Calculations on Al2GaAs3 (Cc, #9) with DFT (r2SCAN) yield a computed smallest direct gap of 2.03 eV.
With r2SCAN+rVV10, we obtain for GST124 (R3m, #160) a percent a-axis strain at 1% volumetric strain of 0.22 and a Δc/c (%) per 1% ΔV/V of 0.57.
Calculations on AgSi2BO6 (C2/c, #15) with DFT (r2SCAN) yield a specific heat capacity at constant volume cV (T = 298 K) of 0.557 kJ/(kg K).
Calculations on mobile holes (h⁺) in MgAg2SiSe4 (I-42m, #121) with HSE06 + spin-orbit coupling yield a thermoelectric power at 300 K and a carrier density of 1e+18 cm⁻³ of 594 μV K⁻¹, a thermoelectric power at 300 K and a carrier density of 1e+19 cm⁻³ of 400 μV K⁻¹, a thermoelectric power at 300 K and a carrier density of 1e+20 cm⁻³ of 219 μV K⁻¹ and a thermoelectric power at 300 K and a carrier density of 1e+21 cm⁻³ of 72 μV K⁻¹.
With HSE06 + spin-orbit coupling, we obtain for mobile holes (h⁺) in sodium chlorate (P2_13, #198) (remark: The holes are so heavy that they may hop rather than move in bands, which the calculation assumes) a thermoelectric power at 300 K and a carrier density of 1e+18 cm⁻³ of 813 μV K⁻¹, a thermoelectric power at 300 K and a carrier density of 1e+19 cm⁻³ of 615 μV K⁻¹, a thermoelectric power at 300 K and a carrier density of 1e+20 cm⁻³ of 416 μV K⁻¹ and a thermoelectric power at 300 K and a carrier density of 1e+21 cm⁻³ of 215 μV K⁻¹.
With DFT (r2SCAN), we obtain for CsCuO2 (Cmcm) a centre of the most intense infrared absorption band of 612 cm⁻¹, an integrated intensity of the strongest infrared absorption band of 1207 km/mol, a total IR intensity of 1520 km/mol and a highest LO frequency of the IR-active modes of 710 cm⁻¹.
Calculations on MnPtGeO6 (P-31c) (at 300 K) with r2SCAN+U yield a phonon frequency below which 50% of the heat is carried for a grain size of 100 nm of 107 cm⁻¹ and a phonon frequency below which 90% of the heat is carried for a grain size of 100 nm of 287 cm⁻¹.
Calculations on CdSn2F6·6H2O (P-1, #2) with r2SCAN+rVV10 yield an average Cd vibrational frequency ωav of 110 cm⁻¹, an average Sn vibrational frequency ωav of 119 cm⁻¹, an average O vibrational frequency ωav of 392 cm⁻¹, an average H vibrational frequency ωav of 1699 cm⁻¹ and an average F vibrational frequency ωav of 237 cm⁻¹.
With r2SCAN+rVV10, we obtain for Ga2BaTe2Se2 (Cccm, #66) a percent a-axis strain at 1% volumetric strain of 0.20, a Δb/b (%) per 1% ΔV/V of 0.39 and a Δc/c (%) per 1% ΔV/V of 0.41.
With DFT (r2SCAN), we obtain for CsNa3P4O12·4H2O (Imm2) a maximum thickness-shear electromechanical coupling coefficient k² of 2.8 %, a max. e31,f (clamped film) of 0.12 C m⁻² and a maximum piezoelectric energy-harvesting figure of merit (FOM) of 0.35 GPa.
With HSE06 + spin-orbit coupling, we obtain for BaAl2Si2 (Pnma) a ni at 300 K of 5.5e+19 cm^-3, a ni at 600 K of 8.1e+19 cm^-3 and a ni at 900 K of 1.2e+20 cm^-3.
Calculations on RuZr6Te2 (P-62m, #189) with PBEsol + spin-orbit coupling yield a λe-ph of 0.57, a proportion of the total e-ph coupling strength λ carried by the three lowest-lying branches of 30 %, a superconducting critical temperature Tc of 1.8 K, a Tc^aniso of 2.0 K, a McMillan Tc of 2.0 K and a Tc (Allen-Dynes) of 2.1 K.